Calculated properties

Formula & Case & Method & Remark & Stable charge q for E$_F$ at the VBM of monoclinic ZrO$_2$ [e] & Most stable charge state with the Fermi level at the conduction-band minimum of monoclinic ZrO$_2$ [e] \\
\hline
interstitial hydrogen close to the interface of m-ZrO$_2$(001) with amorphous SiO$_2$ & 0.9 Å into the amorphous SiO2 from interface 1, bonded to 1 O at charge +1, bonded to 1 Si at charge -1 & HSE & one site in one model; shallow levels aren't counted; includes a wider rearrangement of the stack; its depth differs with its charge & 1 & -1 \\